Calculated properties

Calculations on the boron-nitrogen pair (BN–NB) in hexagonal BN (at the measured lattice, charge 0, atom: B with 2 N at 1.41 to 1.45 Å and 1 B at 1.67 Å, 1.6 Å from the defect) with HSE06 ΔSCF on r²SCAN geometries (remark: such values missed their lab check, which had only other elements) yield a B 1s core-level binding energy shift from the defect-free crystal of -1.33 eV.
Calculations on a B atom (in BCl2; bonded to 2 Cl, and to O of the surface) of reacted BCl3 (split into BCl2 (on O) and Cl (on Zn)) on fluorinated wurtzite ZnO(10-10), with 11.9 F per nm² (coverage 0.75 per nm²) with HSE06 ΔSCF on r²SCAN+rVV10 geometries (remark: not checked against measurements; the surface is metastable, as it has a lower form; other products may be lower) yield a XPS chemical shift of B 1s vs. B bonded to 3 Cl in BCl3(g) of -0.34 eV.
With r²SCAN ΔSCF on r²SCAN+rVV10 geometries, we obtain for a B atom (in BCl; bonded to Cl, and to 2 O of the surface) of the adsorbed product of the step O-H* + O-BCl2* → (O)2BCl* + HCl (earlier: BCl3 binds at O-H and loses Cl as HCl) on α-cristobalite SiO2(101) surface with 4.9 single silanol groups per nm² (adsorbed at a surface density of 0.61 × 10¹⁴ per cm²) (remark: not checked against measurements; the product may have lower forms) a XPS chemical shift of B 1s vs. B bonded to 3 Cl in BCl3(g) of -0.59 eV, an initial-state term of ΔEB(B 1s) relative to B attached to 3 Cl in BCl3 gas of -0.43 eV and a final-state effect on the B 1s core-electron binding energy shift from B bonded to 3 Cl in gaseous BCl3 of -0.16 eV.
With r²SCAN ΔSCF on r²SCAN+rVV10 geometries, we obtain for a B atom (bonded to 3 F, and to O of the surface) of intact adsorbed BF3 on OH/NH-terminated β-Si3N4(0001) with 6.0 OH nm⁻² and 6.0 NH nm⁻² (adsorbed at a surface density of 0.67 × 10¹⁴ per cm²) (remark: not checked against measurements; the surface is metastable, as it has a lower form; a bond of the surface opens) a XPS chemical shift of B 1s vs. B bonded to 3 F in BF3(g) of -3.87 eV, an initial-state term of ΔEB(B 1s) relative to B attached to 3 F in BF3 gas of -1.60 eV and a final-state effect on the B 1s core-electron binding energy shift from B bonded to 3 F in gaseous BF3 of -2.27 eV.
Calculations on a boron-on-beryllium substitution (BBe) in alpha-BeO (charge -3, atom: B with 1 O at 1.38 Å and 4 Be at 1.77 to 2.06 Å, part of the defect) with HSE06 ΔSCF on r²SCAN geometries (remark: such values missed their lab check, which had only other elements) yield a B 1s core-level binding energy shift relative to substitutional B on the Be site in charge state +1 of -8.23 eV.
Calculations on a B atom (in BCl2; bonded to 2 Cl, and to 2 O of the surface) of the adsorbed product of the step O-H* + BCl3 → O-BCl2* + HCl on hydroxylated monoclinic ZrO2(-111), with 4.5 bridging OH per nm² (coverage 0.75 per nm²) with HSE06 ΔSCF on r²SCAN+rVV10 geometries (remark: not checked against measurements; the product may have lower forms) yield a XPS chemical shift of B 1s vs. B bonded to 3 Cl in BCl3(g) of -3.10 eV.
With HSE06 ΔSCF on r²SCAN geometries, we obtain for B on Mg's site next to N on O's site in MgO (Fm-3m) (charge -2, atom: B with 1 N at 1.34 Å and 4 Mg at 2.50 to 2.51 Å, part of the defect) (remark: such values missed their lab check, which had only other elements) a B 1s core-level binding energy shift relative to substitutional B on the Mg site in charge state +1 of -6.59 eV.
Calculations on a B atom (in B2H5; bonded to 4 H and B) of reacted B2H6 (split into B2H5 (on O) and H (on Ga)) on clean (010) surface of β-Ga2O3 (adsorbed at a surface density of 0.73 × 10¹⁴ per cm²) with PBEsol ΔSCF on r²SCAN+rVV10 geometries (remark: not checked against measurements; the surface is metastable, as it has a lower form; other products may be lower) yield a B 1s XPS chemical shift referenced to the B atom bonded to B and 4 H in the free B2H6 molecule of -1.42 eV.
Calculations on a complex of a boron-on-carbon substitution and a vanadium-on-silicon substitution in 4H-SiC (4H polytype, charge 0, on the C site with 4 Si at 1.89 Å and the Si site with 4 C at 1.88 to 1.89 Å, atom: B with 1 V at 1.94 Å and 3 Si at 1.95 Å, part of the defect) with HSE06 ΔSCF on r²SCAN geometries (remark: such values missed their lab check, which had only other elements) yield a B 1s core-level binding energy shift relative to substitutional B on the Si site in charge state -1 of -2.90 eV.
Calculations on a B atom (bonded to 4 H, and to Si of the surface) of intact adsorbed BH3 on Si(111) slab with every first-layer Si singly terminated by H (adsorbed at a surface density of 0.87 × 10¹⁴ per cm²) with HSE06 ΔSCF on r²SCAN+rVV10 geometries (remark: not checked against measurements) yield a XPS chemical shift of B 1s vs. B bonded to 3 H in BH3(g) of -4.94 eV.
Calculations on the arsenic-boron pair (AsGa–BGa) in zinc blende GaAs (charge +2, atom: B with 4 As at 2.15 to 2.20 Å, part of the defect) with HSE06 ΔSCF on r²SCAN geometries (remark: such values missed their lab check, which had only other elements; one k-point can split like atoms by about 0.3 eV) yield a B 1s core-level binding energy shift relative to substitutional B on the Ga site in charge state 0 of 0.53 eV.
Calculations on a B atom (bonded to 3 H, and to Si and 2 Ti of the surface) of intact adsorbed BH3 on bare C54-TiSi2(001) (coverage 0.64 per nm²) with RPBE ΔSCF on r²SCAN+rVV10 geometries (remark: not checked against measurements; the thin slab distorts; the surface is metastable, as it has a lower form; a bond of the surface opens) yield an EB(B 1s) + Φ(adsorbate-free surface) − EB(B 1s of B bonded to 3 H in gas-phase BH3) of -6.15 eV.